Calculated properties

gas-phase dissociative ionization e⁻ + MeCHO → CH2CHO + H⁺ + 2 e⁻, parent molecule: acetaldehyde / r2SCAN-D4//ωB97X-D3(BJ) / thermochemical threshold at 0 K: 17.42 eV
SeCl$_2$ + O⁻ channel of DEA to gaseous SeOCl$_2$ / CCSD(T)//ωB97X-D3(BJ) (remark: not checked against measurements) / thermochemical threshold at 0 K: 2.29 eV
gas-phase ion-pair formation e⁻ + Ta(NtBu)(OH)2 → Ta(NtBu)(OH)⁺ + OH⁻ + e⁻ / r2SCAN-D4//ωB97X-D3(BJ) (remark: not checked against measurements) / thermochemical threshold at 0 K: 10.39 eV
process OsF(g) + e⁻ → Os(g) + F⁺(g) + 2e⁻ / B2GP-PLYP-D3(BJ)//ωB97X-D3(BJ) (remark: not checked against measurements; includes a large, rough spin-orbit shift) / thermochemical threshold at 0 K: 21.69 eV
gas-phase dissociative ionization e⁻ + TiCpBr2 → TiCpBr⁺ + Br + 2 e⁻ / ωB97M-V//ωB97X-D3(BJ) (remark: not checked against measurements) / thermochemical threshold at 0 K: 10.44 eV
NO + H⁻ channel of DEA to gaseous HNO / r2SCAN-D4//ωB97X-D3(BJ) (remark: not checked against measurements) / thermochemical threshold at 0 K: 1.20 eV
gas-phase dissociative electron attachment e⁻ + HfCl3(dmp) → HfCl3 + dmp⁻, dmp: 3-dimethylaminopropyl / B2GP-PLYP-D3(BJ)//ωB97X-D3(BJ) (remark: not checked against measurements) / thermochemical threshold at 0 K: 4.34 eV
dissociative attachment process e + AlBr$_3$ → Br + AlBr$_2$⁻ in the gas phase / ωB97M-V//ωB97X-D3(BJ) (remark: not checked against measurements) / thermochemical threshold at 0 K: 1.59 eV
gas-phase ion-pair formation e⁻ + SiEtF3 → SiF3⁻ + C2H5⁺ + e⁻ / r2SCAN-D4//ωB97X-D3(BJ) (remark: not checked against measurements) / thermochemical threshold at 0 K: 9.96 eV
the gas-phase dissociative ionization e⁻ + P(NMe2)2 → P(NMe2) + NMe2⁺ + 2 e⁻ / PBE0-D3(BJ)//ωB97X-D3(BJ) (remark: not checked against measurements; a ground state's spin is unsure; the ion is taken intact, though it has a lower isomer) / thermochemical threshold at 0 K: 11.42 eV
gas-phase ion-pair formation e⁻ + MoCp2Br → MoCp2⁺ + Br⁻ + e⁻ / B2GP-PLYP-D3(BJ)//ωB97X-D3(BJ) (remark: not checked against measurements) / thermochemical threshold at 0 K: 5.82 eV
gas-phase ion-pair formation e⁻ + SiH2(OMe)2 → SiH(OMe)2⁺ + H⁻ + e⁻ / r2SCAN-D4//ωB97X-D3(BJ) (remark: not checked against measurements) / thermochemical threshold at 0 K: 9.63 eV